Relaxed structures from a DFT study of interstitial C near the interface of nitrided SiO2 on 4H-SiC(11-20)

They can include metastable forms and reference structures, such as a clean host or a free molecule. Learned potentials proposed many of the starting structures, and made any amorphous part.

A periodic cell (C69H4N12O60Si107, charge -1, net moment 1 μB), relaxed in HSE06:
252
Lattice="10.6618 0 0 0 10.0772 0 0.2082 1.0451 27.3764" pbc="T T T"
N 5.039 6.787 0.383
C 3.792 7.473 0.398
C 2.668 2.167 0.599
Si 2.541 0.243 0.65
Si 0.913 2.923 0.668
Si 4.702 5.156 0.673
Si 9.914 5.418 0.698
Si 6.415 7.779 0.653
C 6.25 9.651 0.744
Si 7.979 0.361 0.752
Si 6.266 2.758 0.83
Si 0.795 7.899 0.794
N 6.282 4.481 0.921
N 0.837 4.679 0.879
N 0.917 9.657 0.92
N 7.847 2.094 0.963
N 9.904 7.148 0.967
C 8.916 4.663 2.149
Si 5.295 0.25 2.225
Si 10.677 0.27 2.23
C 10.668 2.156 2.175
Si 3.541 2.781 2.208
Si 8.884 2.775 2.21
C 3.581 4.697 2.164
Si 1.792 5.335 2.196
Si 7.153 5.254 2.22
C 7.191 7.146 2.208
Si 3.405 7.905 2.163
C 8.911 9.699 2.208
C 3.5 9.779 2.212
C 5.298 2.135 2.285
C 1.698 7.209 2.285
Si 8.935 7.798 2.256
Si 0.874 2.796 3.747
Si 4.452 5.318 3.713
Si 9.791 5.302 3.742
C 4.438 7.218 3.66
Si 6.23 7.809 3.711
Si 2.647 0.292 3.759
Si 8.007 0.262 3.757
C 2.644 2.185 3.758
C 8.015 2.166 3.782
Si 6.221 2.779 3.782
C 0.908 4.681 3.759
C 6.237 4.675 3.772
C 9.763 7.198 3.82
Si 0.863 7.831 3.805
C 0.874 9.728 3.8
C 6.228 9.699 3.75
Si 3.566 7.827 5.247
Si 5.34 0.258 5.285
Si 10.66 0.271 5.316
C 5.333 2.155 5.311
C 10.662 2.164 5.303
Si 3.557 2.794 5.285
Si 8.89 2.783 5.31
C 3.571 4.685 5.277
C 8.894 4.67 5.289
Si 1.789 5.305 5.287
Si 7.116 5.303 5.294
C 1.793 7.2 5.309
C 7.1 7.195 5.283
Si 8.875 7.819 5.316
C 3.56 9.717 5.286
C 8.885 9.71 5.309
Si 2.676 0.263 6.827
Si 8.002 0.263 6.837
C 2.673 2.161 6.833
Si 0.896 2.782 6.829
Si 6.224 2.78 6.835
C 0.902 4.67 6.832
C 6.231 4.669 6.836
Si 4.456 5.304 6.812
Si 9.788 5.301 6.823
C 4.453 7.2 6.806
C 9.787 7.194 6.842
Si 0.904 7.821 6.833
Si 6.227 7.819 6.814
C 6.228 9.707 6.829
C 8 2.156 6.851
C 0.899 9.71 6.853
C 7.128 7.192 8.35
C 5.337 2.154 8.369
C 10.672 2.152 8.374
Si 3.563 2.779 8.369
Si 8.895 2.775 8.378
C 3.568 4.669 8.359
C 8.899 4.663 8.367
Si 1.792 5.297 8.36
Si 7.125 5.298 8.361
C 1.798 7.191 8.363
Si 3.572 7.817 8.351
Si 8.904 7.814 8.366
C 3.567 9.707 8.37
C 8.902 9.704 8.376
Si 5.344 10.337 8.358
Si 10.678 10.335 8.386
C 2.674 2.149 9.92
C 8.005 2.148 9.922
Si 0.895 2.767 9.908
Si 6.228 2.776 9.895
C 0.903 4.657 9.9
C 6.237 4.665 9.901
Si 4.463 5.295 9.889
Si 9.788 5.288 9.9
C 4.474 7.192 9.893
C 9.804 7.183 9.896
Si 0.92 7.808 9.894
Si 6.25 7.814 9.882
C 0.911 9.698 9.934
C 6.242 9.701 9.887
Si 2.687 10.33 9.913
Si 8.018 10.332 9.909
C 10.67 2.137 11.446
C 5.348 2.156 11.428
C 8.892 4.649 11.448
C 3.587 4.666 11.43
Si 1.802 5.276 11.425
Si 7.119 5.294 11.435
C 1.82 7.183 11.413
C 7.148 7.191 11.411
Si 3.601 7.807 11.438
Si 8.935 7.808 11.426
C 8.91 9.7 11.449
Si 5.368 10.332 11.416
Si 3.559 2.773 11.458
Si 8.886 2.754 11.466
C 3.581 9.705 11.457
Si 10.687 10.317 11.482
C 2.636 2.149 13.042
C 7.989 2.129 13.043
Si 0.86 2.723 13.009
Si 6.22 2.773 12.978
C 0.903 4.629 12.97
C 6.237 4.665 13.013
Si 4.452 5.292 12.988
Si 9.817 5.288 12.953
C 4.529 7.176 12.999
C 9.865 7.175 12.954
Si 0.973 7.793 12.967
Si 6.295 7.8 12.966
C 6.269 9.696 12.953
Si 2.681 10.341 13.004
Si 8.048 10.301 13.015
C 0.926 9.682 13.079
N 1.995 7.107 14.227
N 10.546 2.002 14.321
N 5.195 2.142 14.253
N 3.464 4.626 14.304
N 7.301 7.136 14.263
Si 1.858 5.374 14.398
Si 8.914 7.813 14.431
N 8.993 9.577 14.351
Si 5.325 10.458 14.371
Si 8.967 2.767 14.531
Si 3.616 2.875 14.47
C 8.976 4.669 14.538
Si 7.218 5.379 14.458
Si 3.571 7.82 14.462
C 3.628 9.687 14.478
Si 10.583 10.328 14.569
H 3.118 10.036 15.383
O 6.33 10.116 15.579
O 0.898 5.158 15.716
O 9.615 7.1 15.739
H 8.391 2.279 15.801
O 6.449 4.917 15.802
Si 9.96 5.494 15.911
O 4.185 7.304 15.873
O 3.129 2.517 16
O 0.456 9.895 16.077
O 4.157 4.638 17.14
Si 5.735 5.015 17.23
Si 6.399 9.978 17.158
Si 3.35 3.272 17.436
O 9.545 5.034 17.403
Si 4.629 7.566 17.401
O 5.13 9.088 17.597
O 7.76 9.265 17.584
Si 0.558 9.945 17.717
O 6.452 1.369 17.774
O 5.824 6.534 17.754
O 0.405 1.409 18.133
O 1.943 3.504 18.16
O 6.418 3.962 18.237
O 1.982 9.426 18.292
O 3.398 7.301 18.404
O 4.262 2.442 18.493
O 10.091 9.102 18.525
Si 5.866 2.521 18.715
Si 9.896 4.983 18.982
Si 8.545 9.227 18.993
Si 0.956 2.593 19.069
O 0.458 5.998 19.297
Si 2.779 8.462 19.34
O 10.333 3.497 19.432
O 7.941 7.971 19.799
O 8.645 5.45 19.901
O 8.294 10.541 19.907
O 4.029 9.153 20.083
O 6.353 2.283 20.215
O 1.747 2.033 20.353
O 1.806 7.866 20.479
Si 0.702 6.73 20.729
Si 8.477 6.814 20.781
Si 7.257 1.154 20.954
O 9.949 7.337 21.231
O 6.21 10.091 21.446
Si 4.635 9.667 21.498
O 3.798 0.933 21.759
Si 2.38 1.683 21.798
O 1.12 5.651 21.854
O 7.522 6.577 22.044
O 8.141 1.908 22.078
O 2.73 3.03 22.625
O 9.833 4.007 22.573
O 4.435 8.508 22.588
O 1.304 10.867 22.602
O 7.151 4.154 22.929
Si 8.47 3.203 23.006
Si 0.306 5.055 23.129
Si 6.918 5.721 23.303
O 5.389 6.222 23.552
Si 4.957 7.773 23.942
O 10.255 6.205 23.961
Si 2.413 3.3 24.189
O 1.377 4.518 24.192
Si 1.235 10.697 24.233
O 6.372 8.446 24.3
O 8.801 2.712 24.515
O 10.34 10.576 24.625
O 7.76 5.897 24.679
O 2.235 9.574 24.702
O 8.987 8.165 24.77
O 7.737 10.481 24.798
O 1.666 2.056 24.853
O 3.711 3.601 25.081
Si 9.173 6.596 25.064
Si 7.622 8.921 25.146
Si 9.047 1.261 25.182
O 3.97 7.983 25.174
Si 3.033 9.027 26.132
Si 4.058 3.862 26.63
O 9.563 6.166 26.573
O 7.542 8.614 26.722
O 3.304 10.675 26.671
O 9.096 1.276 26.79
H 0.365 3.65 26.82
O 4.164 5.474 26.807
O 1.587 8.459 26.765
O 5.599 3.334 26.897
H 5.932 11.014 27.212

A periodic cell (C69H4N12O60Si107, charge -2), relaxed in HSE06:
252
Lattice="10.6618 0 0 0 10.0772 0 0.2082 1.0451 27.3764" pbc="T T T"
Si 4.456 5.391 0.533
C 2.688 2.078 0.602
Si 2.604 0.127 0.672
Si 0.942 2.91 0.661
Si 9.912 5.43 0.709
Si 8 0.486 0.756
Si 6.244 2.909 0.793
N 6.151 4.651 0.837
Si 0.86 7.878 0.776
Si 6.261 7.956 0.793
C 6.319 9.812 0.768
N 7.855 2.228 0.938
N 0.828 4.673 0.884
N 0.945 9.635 0.915
N 9.941 7.166 0.971
C 4.622 7.251 0.964
C 8.876 4.729 2.144
Si 7.075 5.347 2.147
Si 0.046 0.29 2.213
Si 5.334 0.336 2.237
C 10.677 2.183 2.171
Si 3.545 2.808 2.194
Si 8.888 2.846 2.201
C 3.534 4.7 2.153
Si 1.796 5.337 2.193
C 1.822 7.222 2.25
C 7.196 7.235 2.238
Si 8.947 7.852 2.237
C 8.935 9.763 2.2
C 5.318 2.218 2.276
Si 3.593 7.877 2.296
C 3.564 9.768 2.255
Si 0.889 2.824 3.737
Si 4.444 5.342 3.693
Si 9.779 5.349 3.727
Si 2.68 0.312 3.763
Si 8.034 0.31 3.754
C 2.659 2.203 3.763
C 8.028 2.213 3.779
Si 6.233 2.838 3.769
C 0.892 4.713 3.762
C 6.237 4.727 3.751
C 4.488 7.236 3.827
C 9.807 7.247 3.802
Si 0.927 7.854 3.77
Si 6.26 7.856 3.759
C 0.908 9.751 3.792
C 6.255 9.753 3.77
Si 5.361 0.301 5.291
Si 10.688 0.3 5.305
C 5.348 2.197 5.311
C 10.677 2.195 5.302
Si 3.568 2.824 5.28
Si 8.905 2.822 5.3
C 3.574 4.708 5.282
C 8.9 4.711 5.289
Si 1.797 5.334 5.279
Si 7.122 5.345 5.275
C 1.816 7.23 5.316
C 7.145 7.237 5.312
Si 3.593 7.857 5.317
Si 8.917 7.859 5.308
C 8.913 9.749 5.31
C 3.583 9.751 5.314
Si 2.695 0.298 6.835
Si 8.024 0.298 6.831
C 2.687 2.193 6.842
Si 0.911 2.814 6.824
Si 6.239 2.818 6.827
C 0.912 4.702 6.835
C 6.243 4.706 6.832
Si 4.466 5.335 6.81
Si 9.8 5.336 6.816
C 9.811 7.229 6.848
Si 0.925 7.852 6.83
Si 6.253 7.854 6.827
C 6.25 9.743 6.84
C 8.016 2.193 6.851
C 4.479 7.229 6.862
C 0.92 9.742 6.856
C 5.353 2.188 8.371
C 10.687 2.184 8.376
Si 3.578 2.811 8.368
Si 8.911 2.808 8.372
C 3.582 4.7 8.366
C 8.913 4.697 8.369
Si 1.806 5.328 8.356
Si 7.138 5.332 8.354
C 1.818 7.223 8.37
C 7.15 7.224 8.366
Si 3.592 7.849 8.376
Si 8.924 7.847 8.365
C 3.586 9.74 8.385
C 8.92 9.737 8.378
Si 5.362 10.371 8.359
Si 10.695 10.367 8.381
C 2.689 2.18 9.926
C 8.02 2.18 9.922
Si 0.91 2.798 9.905
Si 6.243 2.808 9.891
C 0.918 4.688 9.902
C 6.252 4.696 9.902
Si 4.478 5.326 9.89
Si 9.803 5.319 9.897
C 4.493 7.222 9.917
C 9.822 7.214 9.901
Si 0.937 7.839 9.893
Si 6.269 7.845 9.888
C 0.927 9.729 9.936
C 6.259 9.733 9.893
Si 2.703 10.362 9.917
Si 8.035 10.363 9.905
C 5.362 2.186 11.429
C 10.685 2.168 11.447
C 3.602 4.695 11.436
Si 1.817 5.306 11.423
Si 7.135 5.324 11.431
C 1.836 7.213 11.418
C 7.166 7.22 11.42
Si 3.617 7.837 11.448
Si 8.951 7.838 11.427
C 8.925 9.73 11.45
Si 5.382 10.362 11.414
Si 3.573 2.803 11.457
Si 8.901 2.784 11.462
C 8.907 4.679 11.451
C 3.596 9.735 11.465
Si 10.702 10.347 11.477
C 2.65 2.177 13.046
C 8.002 2.158 13.043
Si 0.874 2.752 13.006
Si 6.234 2.802 12.975
C 0.918 4.658 12.973
C 6.253 4.693 13.012
Si 4.468 5.321 12.989
Si 9.833 5.316 12.954
C 4.545 7.204 13.011
C 9.881 7.203 12.959
Si 0.987 7.822 12.967
Si 6.311 7.828 12.97
C 6.282 9.724 12.952
Si 8.06 10.329 13.011
Si 2.695 10.369 13.006
C 0.941 9.71 13.077
N 2.009 7.135 14.231
N 10.559 2.03 14.32
N 5.21 2.171 14.254
N 3.482 4.654 14.309
N 7.316 7.164 14.271
N 9.003 9.603 14.349
Si 1.876 5.401 14.396
Si 8.93 7.838 14.433
Si 5.339 10.486 14.366
Si 8.98 2.793 14.528
Si 3.63 2.902 14.469
C 8.993 4.696 14.545
Si 7.234 5.406 14.454
Si 3.584 7.847 14.468
C 3.642 9.714 14.483
Si 10.591 10.355 14.555
H 3.136 10.066 15.39
O 6.351 10.145 15.568
O 0.922 5.182 15.718
O 9.63 7.122 15.745
H 8.408 2.305 15.8
O 6.452 4.936 15.79
Si 9.984 5.517 15.917
O 4.186 7.322 15.882
O 3.146 2.538 16.001
O 0.457 9.916 16.061
Si 6.427 9.989 17.143
O 4.171 4.65 17.157
Si 5.75 5.031 17.222
Si 3.378 3.273 17.444
O 9.603 5.054 17.419
Si 4.651 7.584 17.403
O 5.154 9.106 17.58
O 7.775 9.245 17.556
O 5.847 6.55 17.744
Si 0.556 9.943 17.697
O 6.507 1.377 17.765
O 0.413 1.399 18.144
O 1.98 3.473 18.193
O 6.452 3.977 18.214
O 1.98 9.401 18.234
O 3.442 7.316 18.428
O 4.311 2.439 18.477
O 10.098 9.083 18.498
Si 5.914 2.533 18.698
Si 9.959 4.983 18.999
Si 8.553 9.204 18.969
Si 0.985 2.562 19.096
O 0.526 5.986 19.336
Si 2.789 8.497 19.32
O 10.375 3.49 19.447
O 7.948 7.951 19.778
O 8.703 5.451 19.906
O 8.303 10.524 19.868
O 4.006 9.298 19.997
O 6.409 2.312 20.195
O 1.76 1.967 20.373
O 1.84 7.895 20.477
Si 0.739 6.758 20.756
Si 8.515 6.818 20.776
Si 7.29 1.158 20.925
O 9.976 7.387 21.2
Si 4.639 9.673 21.448
O 6.208 10.128 21.405
O 3.772 0.884 21.859
Si 2.345 1.628 21.853
O 1.121 5.712 21.919
O 8.222 1.88 22.024
O 7.584 6.56 22.046
O 4.497 8.374 22.36
O 9.874 4.016 22.634
O 1.247 10.822 22.633
O 2.647 2.992 22.662
O 7.191 4.098 22.841
Si 8.515 3.163 22.989
Si 0.314 5.103 23.199
Si 6.939 5.651 23.252
O 5.4 6.118 23.413
Si 4.844 7.634 23.779
O 10.22 6.252 24.005
Si 2.353 3.266 24.237
O 1.401 4.558 24.242
O 6.153 8.416 24.315
Si 1.164 10.666 24.276
O 8.772 2.611 24.48
O 10.262 10.459 24.629
O 7.737 5.789 24.655
O 3.602 7.717 24.745
O 2.235 9.629 24.754
O 1.504 2.064 24.87
O 8.765 8.12 24.882
O 7.624 10.421 24.893
O 3.69 3.428 25.099
Si 9.092 6.569 25.104
Si 8.98 1.171 25.194
Si 7.376 8.864 25.228
Si 3.055 8.769 26.028
Si 4.063 3.782 26.637
O 9.519 6.152 26.599
O 9.099 1.314 26.788
H 0.386 3.645 26.816
O 4.078 5.36 26.786
O 1.602 8.358 26.754
O 7.146 8.526 26.77
O 3.404 10.342 26.836
O 5.633 3.335 26.881
N 4.201 7.881 27.075
H 5.974 1.069 27.246

A periodic cell (C68H4N12O60Si107), relaxed in r2SCAN:
251
Lattice="10.6618 0 0 0 10.0772 0 0.2082 1.0451 27.3764" pbc="T T T"
Si 4.457 5.332 0.529
Si 2.585 0.13 0.629
C 2.687 2.067 0.569
Si 0.928 2.905 0.62
Si 8.011 0.485 0.724
Si 9.902 5.423 0.68
Si 0.832 7.886 0.74
C 6.32 9.808 0.742
Si 6.251 2.897 0.754
N 6.146 4.645 0.82
Si 6.278 7.961 0.764
N 7.856 2.227 0.914
N 0.827 4.673 0.857
N 0.937 9.636 0.89
C 4.668 7.224 1.025
N 9.928 7.168 0.96
C 10.674 2.187 2.147
C 3.518 4.675 2.134
C 8.872 4.733 2.129
Si 7.081 5.346 2.119
Si 0.039 0.299 2.193
Si 5.34 0.34 2.206
Si 3.534 2.766 2.168
Si 8.886 2.85 2.177
Si 1.776 5.327 2.173
C 1.816 7.221 2.242
C 7.184 7.237 2.232
Si 3.531 7.927 2.214
Si 8.954 7.865 2.232
C 8.929 9.768 2.188
C 5.316 2.216 2.251
C 3.562 9.774 2.255
Si 8.046 0.32 3.746
C 2.653 2.205 3.746
Si 0.877 2.827 3.724
C 0.887 4.718 3.743
C 6.231 4.753 3.732
Si 4.428 5.175 3.658
Si 9.77 5.35 3.72
Si 2.663 0.322 3.762
C 8.023 2.224 3.762
Si 6.227 2.823 3.756
C 9.802 7.252 3.791
Si 0.916 7.869 3.766
Si 6.358 7.91 3.76
C 0.9 9.758 3.775
C 6.238 9.764 3.755
Si 5.362 0.316 5.301
Si 10.685 0.311 5.303
C 5.348 2.209 5.299
C 10.674 2.203 5.287
Si 3.564 2.814 5.273
Si 8.9 2.829 5.301
C 3.573 4.735 5.261
C 8.892 4.719 5.277
Si 1.778 5.339 5.271
Si 7.12 5.345 5.285
C 1.822 7.235 5.288
C 7.126 7.24 5.305
Si 3.583 7.889 5.316
Si 8.927 7.873 5.307
C 3.586 9.764 5.292
C 8.907 9.757 5.3
Si 2.691 0.305 6.844
Si 8.027 0.309 6.841
C 2.688 2.205 6.829
C 8.017 2.201 6.844
Si 0.905 2.822 6.825
Si 6.241 2.824 6.837
C 0.911 4.711 6.823
C 6.243 4.713 6.825
Si 4.471 5.34 6.818
Si 9.795 5.34 6.821
C 4.484 7.235 6.822
C 9.809 7.236 6.836
Si 0.927 7.864 6.837
Si 6.255 7.871 6.843
C 0.919 9.751 6.844
C 6.248 9.754 6.833
C 5.355 2.197 8.368
C 10.689 2.192 8.37
Si 3.58 2.82 8.377
Si 8.911 2.816 8.383
C 3.582 4.71 8.355
C 8.913 4.705 8.366
Si 1.802 5.335 8.363
Si 7.139 5.339 8.367
C 1.815 7.231 8.361
C 7.148 7.233 8.361
Si 3.585 7.861 8.375
Si 8.926 7.857 8.376
C 3.586 9.749 8.377
C 8.92 9.745 8.375
Si 5.364 10.381 8.372
Si 10.696 10.376 8.39
C 2.692 2.189 9.923
C 8.023 2.188 9.924
Si 0.911 2.807 9.917
Si 6.245 2.816 9.907
C 0.919 4.696 9.902
C 6.252 4.705 9.902
Si 4.477 5.333 9.901
Si 9.803 5.326 9.912
C 4.49 7.231 9.903
C 9.82 7.222 9.902
Si 0.935 7.848 9.906
Si 6.268 7.854 9.902
C 0.927 9.737 9.934
C 6.259 9.741 9.894
Si 2.702 10.37 9.93
Si 8.037 10.371 9.919
C 5.365 2.194 11.435
C 3.602 4.704 11.439
Si 1.816 5.314 11.439
Si 7.135 5.332 11.448
C 1.833 7.221 11.422
C 7.163 7.228 11.426
Si 8.95 7.846 11.444
Si 5.383 10.37 11.43
C 10.688 2.176 11.453
Si 3.575 2.811 11.472
Si 8.903 2.792 11.48
C 8.908 4.687 11.457
Si 3.614 7.846 11.458
C 3.595 9.743 11.468
C 8.925 9.738 11.456
Si 10.703 10.355 11.491
Si 0.878 2.762 13.027
Si 6.238 2.811 12.996
C 0.92 4.667 12.985
C 6.254 4.701 13.021
Si 4.469 5.329 13.007
Si 9.832 5.323 12.976
C 4.54 7.212 13.013
C 9.875 7.211 12.972
Si 0.983 7.829 12.986
Si 6.306 7.836 12.99
C 6.279 9.732 12.961
Si 8.057 10.337 13.03
Si 2.695 10.377 13.025
C 2.655 2.185 13.054
C 8.006 2.166 13.054
C 0.94 9.717 13.082
N 2.005 7.142 14.246
N 10.563 2.037 14.335
N 5.214 2.177 14.269
N 3.484 4.661 14.322
N 7.31 7.17 14.289
Si 1.875 5.407 14.424
N 9.001 9.612 14.361
Si 5.342 10.491 14.39
Si 3.633 2.908 14.493
Si 7.229 5.408 14.48
Si 8.925 7.847 14.462
Si 3.584 7.852 14.488
C 3.643 9.719 14.5
Si 8.98 2.799 14.555
C 8.991 4.701 14.561
Si 10.594 10.358 14.573
H 3.133 10.069 15.408
O 6.368 10.143 15.574
O 0.92 5.179 15.74
H 8.399 2.302 15.819
O 6.444 4.919 15.803
O 9.632 7.127 15.766
Si 9.979 5.517 15.946
O 4.206 7.31 15.884
O 3.137 2.533 16.013
O 0.468 9.892 16.06
O 4.168 4.645 17.173
Si 5.751 5.02 17.247
Si 6.442 9.985 17.154
O 9.581 5.038 17.437
Si 4.663 7.578 17.413
Si 3.371 3.268 17.464
O 7.799 9.242 17.549
O 5.165 9.102 17.586
Si 0.561 9.933 17.701
O 6.511 1.372 17.78
O 5.86 6.544 17.758
O 0.383 1.396 18.12
O 1.963 3.473 18.195
O 6.451 3.968 18.242
O 2 9.422 18.233
O 3.442 7.313 18.428
O 4.302 2.428 18.498
O 10.12 9.056 18.513
Si 5.909 2.52 18.719
Si 9.945 4.967 19.019
Si 8.569 9.19 18.969
Si 0.966 2.548 19.082
O 0.513 5.98 19.338
Si 2.794 8.5 19.317
O 10.365 3.474 19.472
O 7.946 7.938 19.774
O 8.692 5.43 19.938
O 8.317 10.51 19.875
O 4.018 9.294 20.001
O 6.403 2.287 20.221
O 1.755 1.92 20.342
O 1.837 7.905 20.475
Si 0.74 6.761 20.75
Si 8.513 6.814 20.782
Si 7.298 1.133 20.933
O 9.975 7.378 21.219
Si 4.645 9.672 21.448
O 6.223 10.094 21.432
Si 2.346 1.611 21.817
O 3.788 0.893 21.866
O 1.143 5.716 21.919
O 8.227 1.852 22.047
O 7.576 6.575 22.062
O 4.454 8.384 22.387
O 2.608 2.99 22.626
O 9.886 4.002 22.615
O 1.257 10.798 22.618
O 7.199 4.093 22.849
Si 8.525 3.155 22.977
Si 0.323 5.092 23.177
Si 6.935 5.646 23.245
O 5.391 6.111 23.429
Si 4.875 7.641 23.768
O 10.221 6.237 23.996
Si 2.342 3.251 24.2
Si 1.171 10.649 24.248
O 1.392 4.545 24.253
O 6.199 8.419 24.274
O 8.795 2.626 24.488
O 10.274 10.445 24.626
O 7.717 5.804 24.666
O 2.229 9.593 24.749
O 3.708 7.737 24.843
O 1.536 2.033 24.874
O 8.806 8.127 24.91
O 7.634 10.432 24.926
O 3.698 3.416 25.055
Si 9.091 6.558 25.08
Si 9.002 1.18 25.178
Si 7.406 8.863 25.204
Si 3.036 8.769 26.015
Si 4.068 3.762 26.58
O 9.505 6.133 26.591
O 1.591 8.334 26.745
O 7.111 8.492 26.746
O 9.137 1.307 26.788
H 0.374 3.638 26.778
O 4.075 5.343 26.767
O 3.423 10.312 26.837
O 5.638 3.322 26.852
H 5.984 1.063 27.212
N 4.116 7.845 27.216
